Q: What does r²SCAN give for a scandium-for-titanium substitution in titanium mononitride (TiN) (Fm-3m, No. 225)?
A: The Bader charge of Sc is 1.77 e, the magnetic moment of Sc is 0 μB and the shortest Sc-N distance is 2.16 Å.

Q: What does r²SCAN give for vacancy-assisted scandium migration in nickel disilicide (NiSi<sub>2</sub>) (Fm-3m, No. 225) (from substitutional Sc on the Ni sublattice plus an Ni vacancy, the most stable pair having Sc on an Si site)?
A: The Bader charge of Sc (in the lowest state) is 1.49 e, the magnetic moment of Sc (in the lowest state) is 0 μB, the relaxation volume (in the lowest state) is 10.0 Å³, the shortest Sc-Si distance (in the lowest state) is 2.57 Å and the shortest Sc-Ni distance (in the lowest state) is 2.74 Å.

Task: estimate the r²SCAN result for vacancy-assisted scandium migration in zirconium diboride (ZrB<sub>2</sub>) (P6/mmm, No. 191) (Zr-site substitutional–vacancy pair, vacancy also on the Zr site).
Answer: Bader charge of Sc (in the lowest state) 1.57 e, magnetic moment of Sc (in the lowest state) 0 μB, relaxation volume (in the lowest state) -4.4 Å³, shortest Sc-B distance (in the lowest state) 2.53 Å and shortest Sc-Zr distance (in the lowest state) 3.16 Å